Simulation summary

gaseous CHI3⁺, doublet, rearranged, cation of: triiodomethane / ωB97X-D3(BJ) / lowest Hirshfeld spin population among the iodine atoms 0.00 / maximum Hirshfeld spin population on a single I atom 0.49
gaseous SiBrI3⁻, doublet, anion of: bromotriiodosilane / ωB97X-D3(BJ) / lowest Hirshfeld spin population among the iodine atoms 0.08 / maximum Hirshfeld spin population on a single I atom 0.28
gaseous GeFI3⁺, doublet, cation of: fluorotriiodogermane / ωB97X-D3(BJ) / lowest Hirshfeld spin population among the iodine atoms -0.01 / maximum Hirshfeld spin population on a single I atom 0.50
gaseous GeClI3⁻, doublet, anion of: chlorotriiodogermane / ωB97X-D3(BJ) / lowest Hirshfeld spin population among the iodine atoms 0.24 / maximum Hirshfeld spin population on a single I atom 0.26
gaseous Ta(NEt)I3⁺, doublet, cation of: (ethylimido)triiodotantalum / ωB97X-D3(BJ) / lowest Hirshfeld spin population among the iodine atoms 0.02 / maximum Hirshfeld spin population on a single I atom 0.19